According to RPBE//r²SCAN+rVV10, the reaction Si2H6(g) + Cl* → SiH3* + SiH3Cl(g) (exchange with a surface group; the two bonds swap partners) at a surface Ge atom on Ge(001) surface with a 2×1 surface unit cell and Cl termination (2.56 nm² surface cell) (remark: not checked against measurements) has an adsorption energy of the reactant before it reacts (negative values mean binding) of 0.16 eV, a reaction energy with both reactants and products at infinite separation of -0.53 eV, an energy change from separated reactants to products still adsorbed on the surface of 0.39 eV and a desorption energy of the gas-phase product of -0.91 eV.
At the HSE06-D3(BJ)//r²SCAN+rVV10 with a ωB97M-V cluster correction level, the reaction N-GaEt2* + N2H4 → N-GaEt(NHNH2)* + C2H6 (co-reactant's ligand exchange; following N-H* + GaEt3 → N-GaEt2* + C2H6; the grafted Ga is bonded to one N and one NH2 of the surface) on β-Si3N4(0001) functionalized with 6.0 NH2 and 6.0 NH per square nanometer (1.50 nm² supercell) (remark: not checked against measurements) shows a ΔE_ads of the pre-reaction complex (negative when bound) of -0.54 eV, an E_rxn (non-interacting reactants to non-interacting products) of -0.56 eV, a relative energy of the adsorbed product state before desorption (separated reactants = 0) of -0.84 eV and an E_des of the gas-phase product of 0.28 eV.
According to HSE06-D3(BJ)//r²SCAN+rVV10, the ligand transfer F* + CH3OH → OCH3* + HF, which hands OCH3 to a top Si atom (originally bonded to 3 O and 1 F) on low-cristobalite SiO2(101) with 4.9 F per nm² (1.63 nm² surface cell) (remark: not checked against measurements) has a ΔE_ads before reaction (negative if bound) of -0.36 eV, an energy of the separated products relative to the separated reactants of 0.22 eV, a reaction energy with products still adsorbed, relative to the separated reactants of -0.05 eV and a desorption energy of the volatile product of 0.26 eV.
At the RPBE//r²SCAN+rVV10 level, the reaction N-H* + SiH3(NiPr2) → N-SiH3* + HNiPr2 (first ligand exchange) on 2×1-reconstructed silicon (100) surface with each dimer capped by one NH2 and one H, every NH2 at the same end along the row (1.18 nm² supercell) (remark: not checked against measurements) shows a ΔE_ads of the pre-reaction complex (negative when bound) of 0.47 eV, an E_rxn (non-interacting reactants to non-interacting products) of -0.11 eV, an energy of reaction ΔE_r at the most favourable site studied (reactants and products both separated) of -0.19 eV, a relative energy of the adsorbed product state before desorption (separated reactants = 0) of 0.05 eV and an E_des of the gas-phase product of -0.17 eV.
At the r²SCAN+rVV10 level, the reaction O-H* + WF6 → O-WF5* + HF (first ligand exchange) on amorphous Al2O3 with 7.2 OH per nm² (1.11 nm² cell) (remark: not checked against measurements; one patch of a glass that a learned potential made; other bonds change too) shows an adsorption energy of the reactant before it reacts (negative values mean binding) of -1.42 eV, a reaction energy with both reactants and products at infinite separation of -0.83 eV, an energy change from separated reactants to products still adsorbed on the surface of -1.46 eV and a desorption energy of the gas-phase product of 0.64 eV.
At the RPBE//r²SCAN+rVV10 level, the etch step (*GeCl)(*Si)2SiCl + HCl(g) → (*GeCl)(*Si)SiCl2 + *SiH (HCl breaking the Si-Si back bond) on Si0.5Ge0.5(100)-(2×1), with one Cl on each dimer atom (at the Si that starts bonded to Cl at 2.05, Si at 2.34, Si at 2.36 and Ge at 2.47 Å, whose 2.36 Å bond breaks, 1.22 nm² cell) (remark: not checked against measurements; one random arrangement of the alloy) shows a ΔE_ads prior to reaction (< 0 when bound) of 0.06 eV and a ΔE (separated reactants → product) of 0.72 eV.
According to rev-vdW-DF2//r²SCAN+rVV10, the reaction O-H* + Zr(NMe2)4 → O-Zr(NMe2)3* + HNMe2 (first ligand exchange) on hydroxylated monoclinic HfO2(-111), with 2.3 terminal OH, 2.3 bridging OH and 2.3 H2O per nm² (1.31 nm² cell) (remark: not checked against measurements; other bonds change too) has an adsorption energy of the reactant before it reacts (negative values mean binding) of -1.13 eV, a reaction energy with both reactants and products at infinite separation of -1.48 eV and an energy change from separated reactants to products still adsorbed on the surface of -1.32 eV.